compound, symmetry, system, functional, remark, result
CaTiO₂Te(11-20) slab, No. 156, 3.7 Å film, r2SCAN meta-GGA, -, computed E_gap 1.88 eV
SnCuO₂, No. 99, "2D sheet, 1 layer", rVV10, "doubtful: the k-mesh, or the interpolation on it, may be too coarse", work function Φ 5.11 eV